Calculated properties

r²SCAN predicts that N2 S3 Y4 [C2/c, monoclinic] has a distance to the next valence band of 0.14 eV.

r²SCAN predicts that La2 Pb1 S4 [I-42d, tetragonal] has a distance to the next valence band of 0.00 eV.

r2SCAN+rVV10 predicts that Ag1 Br2 Cs1 [P4/nmm, tetragonal] has a distance to the next valence band of 0.00 eV.

r2SCAN+rVV10 predicts that Rb3Ta2AsS11 [Cc] has a distance to the next valence band of 0.00 eV.

r2SCAN+rVV10 predicts that Br7 Ca2 Cs1 Li2 [I4/mmm, tetragonal] has a distance to the next valence band of 0.00 eV.

r2SCAN+rVV10 predicts that alpha-lanthanum sesquisulfide has a distance to the next valence band of 0.15 eV.

r2SCAN+rVV10 gives Cl6 Ge1 Sc1 Tl1 [P312, trigonal] a distance to the next valence band of 1.05 eV.

r2SCAN+rVV10 predicts that Pm1 Rb3 Se6 Tb2 [C2/m, monoclinic] has a distance to the next valence band of 0.00 eV.

r2SCAN+rVV10 gives Cs2SrZn2S4 [C2/m] a distance to the next valence band of 0.09 eV.

r²SCAN gives YTa(PO4)2(SO4) [Cc] a distance to the next valence band of 0.20 eV.

r²SCAN gives H6 Ru1 Sr2 [Fm-3m, cubic] a distance to the next valence band of 0.00 eV.

r2SCAN+rVV10 predicts that Cl2 Cs5 P1 S4 [Amm2, orthorhombic] has a distance to the next valence band of 0.00 eV.

r2SCAN+rVV10 predicts that Na4Ba3P4 [Immm] has a distance to the next valence band of 0.05 eV.

r²SCAN gives K2TlAcO4 [P2/m] a distance to the next valence band of 0.01 eV.

r2SCAN+rVV10 gives C₁₅H₁₄N₄O₆ [P-1, triclinic] a distance to the next valence band of 0.09 eV.

r²SCAN predicts that Ba3 Ca1 N6 Tc2 [P-3m1, trigonal] has a distance to the next valence band of 0.63 eV.